Crystal, Space group, Theory, Result, measured
NbNiO4, "I41md, No. 109", Boltzmann equation in r2SCAN, fraction of the phonon thermal conductivity carried by interband tunneling at 300 K (r2SCAN BTE) 9.97 %; mean relative phonon linewidth at 300 K (r2SCAN) 3.2 %, -
SnGaCuS4, "I-4, No. 82", Boltzmann equation in r2SCAN, "fraction of the phonon thermal conductivity carried by interband tunneling at 300 K (r2SCAN BTE) 0.73 %; lattice thermal conductivity anisotropy ratio κ_max/κ_min at 300 K (BTE, r2SCAN) 1.34; smallest principal value of the lattice thermal conductivity tensor at 300 K from the Boltzmann transport equation with r²SCAN 9.02 W/m·K; ⟨Γ/ω⟩ (phonon BTE, r2SCAN, 300 K) 1.42 %; isotropic average of the lattice thermal conductivity at 300 K at the r2SCAN level 10.0 W/m·K", -
α-boron oxide, -, Boltzmann equation in r2SCAN, "fraction of the phonon thermal conductivity carried by interband tunneling at 300 K (r2SCAN BTE) 4.23 %; lattice thermal conductivity anisotropy ratio κ_max/κ_min at 300 K (BTE, r2SCAN) 2.18; smallest principal value of the lattice thermal conductivity tensor at 300 K from the Boltzmann transport equation with r²SCAN 5.11 W/m·K; mean relative phonon linewidth at 300 K (r2SCAN) 1.1 %; isotropic average of the lattice thermal conductivity at 300 K at the r2SCAN level 9.11 W/m·K", B2O3 (amorphous): thermal conductivity 0.58 W/(m K) (300 K)
zinc-blende beryllium selenide, -, Boltzmann equation in r2SCAN, "fraction of the phonon thermal conductivity carried by interband tunneling at 300 K (r2SCAN BTE) 0.34 %; lattice thermal conductivity anisotropy ratio κ_max/κ_min at 300 K (BTE, r2SCAN) 1.00; smallest principal value of the lattice thermal conductivity tensor at 300 K from the Boltzmann transport equation with r²SCAN 100.24 W/m·K; ⟨Γ/ω⟩ (phonon BTE, r2SCAN, 300 K) 0.20 %; isotropic average of the lattice thermal conductivity at 300 K at the r2SCAN level 100.0 W/m·K", -
ordered MgTe0.8S0.2, "I-4m2, No. 119", Boltzmann equation in r2SCAN+rVV10, "fraction of the phonon thermal conductivity carried by interband tunneling at 300 K (r2SCAN BTE) 1.29 %; lattice thermal conductivity anisotropy ratio κ_max/κ_min at 300 K (BTE, r2SCAN) 1.54; lowest directional κ_L at 300 K (r2SCAN+vdW) 5.59 W/m·K; ⟨Γ/ω⟩ (phonon BTE, r2SCAN, 300 K) 0.91 %; average lattice thermal conductivity at 300 K from the Boltzmann transport equation with r2SCAN 7.62 W/m·K", -
SnGa2Te, "I-42d, No. 122", Boltzmann equation in r2SCAN, "fraction of the phonon thermal conductivity carried by interband tunneling at 300 K (r2SCAN BTE) 1.45 %; lattice thermal conductivity anisotropy ratio κ_max/κ_min at 300 K (BTE, r2SCAN) 1.13; smallest principal value of the lattice thermal conductivity tensor at 300 K from the Boltzmann transport equation with r²SCAN 8.15 W/m·K; ⟨Γ/ω⟩ (phonon BTE, r2SCAN, 300 K) 1.14 %; average lattice thermal conductivity at 300 K from the Boltzmann transport equation with r2SCAN 8.84 W/m·K", -
Sn2Ba3O7, "I4/mmm, No. 139", Boltzmann equation in r2SCAN, "fraction of the phonon thermal conductivity carried by interband tunneling at 300 K (r2SCAN BTE) 5.42 %; lattice thermal conductivity anisotropy ratio κ_max/κ_min at 300 K (BTE, r2SCAN) 1.88; κ_lat along the lowest-conductivity axis (T = 300 K, r²SCAN) 3.35 W/m·K; ⟨Γ/ω⟩ (phonon BTE, r2SCAN, 300 K) 2.35 %; average lattice thermal conductivity at 300 K from the Boltzmann transport equation with r2SCAN 5.32 W/m·K", -
Y2O2(O2), C2/m, Boltzmann equation in r2SCAN, "fraction of the phonon thermal conductivity carried by interband tunneling at 300 K (r2SCAN BTE) 1.12 %; lattice thermal conductivity anisotropy ratio κ_max/κ_min at 300 K (BTE, r2SCAN) 1.21; smallest principal value of the lattice thermal conductivity tensor at 300 K from the Boltzmann transport equation with r²SCAN 15.49 W/m·K; ⟨Γ/ω⟩ (phonon BTE, r2SCAN, 300 K) 1.23 %; isotropic average of the lattice thermal conductivity at 300 K at the r2SCAN level 17.51 W/m·K", -
half-Heusler ZrCoSb, F-43m, Boltzmann equation in r2SCAN, "fraction of the phonon thermal conductivity carried by interband tunneling at 300 K (r2SCAN BTE) 0.47 %; lattice thermal conductivity anisotropy ratio κ_max/κ_min at 300 K (BTE, r2SCAN) 1.00; smallest principal value of the lattice thermal conductivity tensor at 300 K from the Boltzmann transport equation with r²SCAN 25.85 W/m·K; ⟨Γ/ω⟩ (phonon BTE, r2SCAN, 300 K) 0.44 %; average lattice thermal conductivity at 300 K from the Boltzmann transport equation with r2SCAN 25.85 W/m·K", "thermal conductivity 12.6 W/(m K) (half-Heusler, polycrystal, 323 K, lattice part)"
half-Heusler TiPtGe, F-43m, Boltzmann equation in r2SCAN+rVV10, "fraction of the phonon thermal conductivity carried by interband tunneling at 300 K (r2SCAN BTE) 0.85 %; lattice thermal conductivity anisotropy ratio κ_max/κ_min at 300 K (BTE, r2SCAN) 1.00; smallest principal value of the lattice thermal conductivity tensor at 300 K from the Boltzmann transport equation with r²SCAN 28.88 W/m·K; r2SCAN+vdW average phonon linewidth-to-frequency ratio at 300 K 0.4 %; isotropically averaged lattice contribution to the thermal conductivity at 300 K (vdW-corrected r2SCAN) 28.88 W/m·K", -
Cr2MgSe4, "Fd-3m, No. 227", Boltzmann equation in r2SCAN, "fraction of the phonon thermal conductivity carried by interband tunneling at 300 K (r2SCAN BTE) 1.96 %; ⟨Γ/ω⟩ (phonon BTE, r2SCAN, 300 K) 0.53 %", -
RuGd2LiO6, "P21/c, No. 14", Boltzmann equation in r2SCAN, "fraction of the phonon thermal conductivity carried by interband tunneling at 300 K (r2SCAN BTE) 10.11 %; ⟨Γ/ω⟩ (phonon BTE, r2SCAN, 300 K) 3.07 %", -
ordered AlAs0.5P0.5, "R3m, No. 160", Boltzmann equation in r2SCAN, "fraction of the phonon thermal conductivity carried by interband tunneling at 300 K (r2SCAN BTE) 0.15 %; lattice thermal conductivity anisotropy ratio κ_max/κ_min at 300 K (BTE, r2SCAN) 1.39; smallest principal value of the lattice thermal conductivity tensor at 300 K from the Boltzmann transport equation with r²SCAN 49.90 W/m·K; ⟨Γ/ω⟩ (phonon BTE, r2SCAN, 300 K) 0.33 %; average lattice thermal conductivity at 300 K from the Boltzmann transport equation with r2SCAN 62.83 W/m·K", -
CdHgMg2S4, "I-42m, No. 121", Boltzmann equation in r2SCAN, "fraction of the phonon thermal conductivity carried by interband tunneling at 300 K (r2SCAN BTE) 3.00 %; lattice thermal conductivity anisotropy ratio κ_max/κ_min at 300 K (BTE, r2SCAN) 2.25; smallest principal value of the lattice thermal conductivity tensor at 300 K from the Boltzmann transport equation with r²SCAN 2.11 W/m·K; ⟨Γ/ω⟩ (phonon BTE, r2SCAN, 300 K) 2.30 %; isotropic average of the lattice thermal conductivity at 300 K at the r2SCAN level 3.86 W/m·K", -
Rb3AlO3, C2/m, Boltzmann equation in r2SCAN, "fraction of the phonon thermal conductivity carried by interband tunneling at 300 K (r2SCAN BTE) 25.00 %; lattice thermal conductivity anisotropy ratio κ_max/κ_min at 300 K (BTE, r2SCAN) 1.69; smallest principal value of the lattice thermal conductivity tensor at 300 K from the Boltzmann transport equation with r²SCAN 0.82 W/m·K; ⟨Γ/ω⟩ (phonon BTE, r2SCAN, 300 K) 6.00 %; isotropic average of the lattice thermal conductivity at 300 K at the r2SCAN level 1.04 W/m·K", -
CaWO4, I41/a, Boltzmann equation in r2SCAN, "fraction of the phonon thermal conductivity carried by interband tunneling at 300 K (r2SCAN BTE) 12.76 %; ratio of the largest to the smallest principal lattice thermal conductivity at 300 K calculated with r2SCAN 1.11; κ_lat along the lowest-conductivity axis (T = 300 K, r²SCAN) 2.64 W/m·K; mean relative phonon linewidth at 300 K (r2SCAN) 2.7 %; average lattice thermal conductivity at 300 K from the Boltzmann transport equation with r2SCAN 2.83 W/m·K", thermal conductivity 4.6 W/(m K) (single crystal)